DFT results

At the B3LYP-D4/C-PCM level, the sixth transition state in the aqueous oxidation of the Cd-Te bond of Cd(OH)(H2O)2-TeH (a cluster model of CdTe) by H2O2 (3 further explicit waters, etchant at 1 mol/L, multistep oxidation; at this point: 2 H transfers) shows a Cd–Te(leaving group) distance of 2.915 Å and a magnitude of the imaginary frequency ν‡ of 558 cm^-1.